AlAs (F-43m) with Be on 1.56% of the Al sites (3.4×10²⁰ cm⁻³), periodic array of neutral dopants, at the undoped r2SCAN lattice, no spin-orbit coupling / LAK on r²SCAN geometries (remark: not checked against measurements) / cell volume times rms matrix element of the dopant potential between valence states separated by 0.48 Å⁻¹ and lying 0.13 eV from the band edge: 35 eV Å³
As-doped γ-InSe (space group R3m), 3.12% As on the Se sublattice, 5.3×10²⁰ cm⁻³, bulk, supercell with neutral dopants, site next to 3 In in the lower (−z) half-layer, fixed undoped r2SCAN+rVV10 lattice, Wyckoff site symmetry 3m, spin-orbit coupling omitted / LAK on r²SCAN+rVV10 geometries (remark: not checked against measurements; another form is close in energy, and other methods may prefer it) / cell volume times rms matrix element of the dopant potential between valence states separated by 0.52 Å⁻¹ and lying 0.36 eV from the band edge: 240 eV Å³
AlSb (F-43m) with C on 3.12% of the Sb sites (5.4×10²⁰ cm⁻³), periodic array of neutral dopants, at the undoped r2SCAN+rVV10 lattice, no spin-orbit coupling / TASK on r²SCAN geometries (remark: not checked against measurements) / cell volume times rms matrix element of the dopant potential between valence states separated by 0.51 Å⁻¹ and lying 0.21 eV from the band edge: 110 eV Å³
heavily beryllium-doped BAs (F-43m, 2.3×10²¹ dopant atoms/cm³ on 6.25% of the boron sites), periodic dopants in the neutral charge state, lattice vectors of the r2SCAN-relaxed undoped host, spin-orbit effects omitted / LAK on r²SCAN geometries (remark: not checked against measurements) / cell volume times rms matrix element of the dopant potential between valence states separated by 0.93 Å⁻¹ and lying 0.52 eV from the band edge: 79 eV Å³
ZnTe (F-43m) with Cu on 6.25% of the Zn sites (1.1×10²¹ cm⁻³), periodic array of neutral dopants, at the undoped r2SCAN+rVV10 lattice, no spin-orbit coupling / LAK on r²SCAN geometries (remark: not checked against measurements) / cell volume times rms matrix element of the dopant potential between valence states separated by 0.73 Å⁻¹ and lying 0.23 eV from the band edge: 130 eV Å³
InAlP₂ in space group P-4m2 doped to 3.4×10²⁰ cm⁻³ with C on the P sublattice (1.56% of sites), ordered alloy supercell, periodic charge-neutral doping, pristine r2SCAN lattice constants, SOC not included / LAK on r²SCAN geometries (remark: not checked against measurements) / cell volume times rms matrix element of the dopant potential between valence states separated by 0.48 Å⁻¹ and lying 0.17 eV from the band edge: 55 eV Å³
P-4m2 phase of Si₃Ge with boron substituted for 1.04% of its silicon atoms (3.8×10²⁰ dopants per cm³), ordered alloy, periodic charge-neutral dopants, site bordering 4 Si, lattice of the undoped alloy from r2SCAN, site point group -42m, no spin-orbit coupling / LAK on r²SCAN geometries (remark: not checked against measurements; another form is close in energy, and other methods may prefer it) / cell volume times rms matrix element of the dopant potential between valence states separated by 0.49 Å⁻¹ and lying 0.25 eV from the band edge: 15 eV Å³
heavily beryllium-doped AlP (F-43m, 1.5×10²¹ dopant atoms/cm³ on 6.25% of the aluminum sites), periodic dopants in the neutral charge state, lattice vectors of the r2SCAN-relaxed undoped host, spin-orbit effects omitted / TASK on r²SCAN geometries (remark: not checked against measurements) / cell volume times rms matrix element of the dopant potential between valence states separated by 0.81 Å⁻¹ and lying 0.16 eV from the band edge: 42 eV Å³
Hg-substituted GaAs (F-43m, 3.12% Hg occupancy on the Ga site, 6.9×10²⁰ cm⁻³), periodic dopants in the neutral charge state, lattice vectors of the r2SCAN-relaxed undoped host, spin-orbit effects omitted / DFT-r2SCAN (remark: not checked against measurements) / cell volume times rms matrix element of the dopant potential between valence states separated by 0.55 Å⁻¹ and lying 0.27 eV from the band edge: 100 eV Å³
Zn-substituted SiGe (F-43m, 3.12% Zn occupancy on the Ge site, 7.3×10²⁰ cm⁻³), ordered alloy supercell, periodic charge-neutral doping, pristine r2SCAN lattice constants, SOC not included / LAK on r²SCAN geometries (remark: not checked against measurements) / cell volume times rms matrix element of the dopant potential between valence states separated by 0.57 Å⁻¹ and lying 0.34 eV from the band edge: 150 eV Å³
1.4×10²¹ cm⁻³ Mg-doped GaAlAs₂ (P-4m2 host, Al-site dopant fraction 12.5%), ordered alloy supercell, periodic charge-neutral doping, pristine r2SCAN lattice constants, SOC not included / HSE06 on r²SCAN geometries (remark: not checked against measurements) / cell volume times rms matrix element of the dopant potential between valence states separated by 0.78 Å⁻¹ and lying 0.23 eV from the band edge: 68 eV Å³
Si-substituted InSb (F-43m, 6.25% Si occupancy on the Sb site, 9.0×10²⁰ cm⁻³), periodic impurity array (q = 0), undoped r2SCAN+rVV10 latt. params., w/o SOC / LAK on r²SCAN geometries (remark: not checked against measurements) / cell volume times rms matrix element of the dopant potential between valence states separated by 0.68 Å⁻¹ and lying 0.27 eV from the band edge: 30 eV Å³
C-substituted InSb (F-43m, 3.12% C occupancy on the Sb site, 4.5×10²⁰ cm⁻³), periodic impurity array (q = 0), undoped r2SCAN+rVV10 latt. params., w/o SOC / LAK on r²SCAN geometries (remark: not checked against measurements) / cell volume times rms matrix element of the dopant potential between valence states separated by 0.48 Å⁻¹ and lying 0.25 eV from the band edge: 90 eV Å³
GaP (F-43m) with Be on 6.25% of the Ga sites (1.5×10²¹ cm⁻³), periodic array of neutral dopants, at the undoped r2SCAN lattice, no spin-orbit coupling / LAK on r²SCAN geometries (remark: not checked against measurements) / cell volume times rms matrix element of the dopant potential between valence states separated by 0.81 Å⁻¹ and lying 0.29 eV from the band edge: 20 eV Å³
P-4m2 phase of InAlP₂ with beryllium substituted for 6.25% of its indium atoms (6.8×10²⁰ dopants per cm³), ordered alloy supercell, periodic charge-neutral doping, pristine r2SCAN lattice constants, SOC not included / HSE06 on r²SCAN geometries (remark: not checked against measurements) / cell volume times rms matrix element of the dopant potential between valence states separated by 0.55 Å⁻¹ and lying 0.19 eV from the band edge: 23 eV Å³
heavily zinc-doped AlAs (F-43m, 1.4×10²¹ dopant atoms/cm³ on 6.25% of the aluminum sites), periodic dopants in the neutral charge state, lattice vectors of the r2SCAN-relaxed undoped host, spin-orbit effects omitted / DFT-r2SCAN (remark: not checked against measurements) / cell volume times rms matrix element of the dopant potential between valence states separated by 0.78 Å⁻¹ and lying 0.18 eV from the band edge: 81 eV Å³